Crystal  Symmetry  System  Theory  E_surf [J/m^2]
HfCdCaS₄  P4₁22  (210) facet  DFT-r2SCAN  0.61
BeLi₂SiSe₄  Pc  (011) facet  DFT-r2SCAN  0.35
RhNi₆Zr₂  C2/m  (112̄) facet  DFT-r2SCAN  2.39
Zn₃Co  I4/mmm  (114) facet  r2SCAN+rVV10  1.48
Ta₂Cu₄La₂Ba₄O₁₇  P4/mmm  (001) facet  DFT-r2SCAN  1.17
Ga₃Hg₂Ni₄  I4/mmm  (001) facet, no spin  DFT-r2SCAN  0.55
ordered Ba₀.₅Ca₀.₅O₂  P2₁/c  (001) facet  DFT-r2SCAN  0.55
In₁₄PdGe₆S₂₈  P1̄  (001) facet  DFT-r2SCAN  0.25